We ran transition-state theory on optB88-vdW//r2SCAN+rVV10 (no better than guessing on published processes) on the initial uptake of bis(ethylbenzene)molybdenum with no inhibitor on bare Mo(110) versus 4H-SiC(0001), with one H on each top Si atom (precursor at 10 Pa) (remark: r2SCAN+rVV10 missed its lab check on sticking probabilities; first steps on ideal surfaces, not a film's selectivity; this approach missed its lab check on selectivity; uptake on H-terminated SiC may be too low; uptake on Mo(110) may be too high) and found that its log10 of the uptake rate on Mo(110) over that on H-terminated SiC at 150 °C is 19.3, its log10 of the uptake rate on Mo(110) over that on H-terminated SiC at 250 °C is 16.5 and its log10 of the uptake rate on Mo(110) over that on H-terminated SiC at 350 °C is 14.6.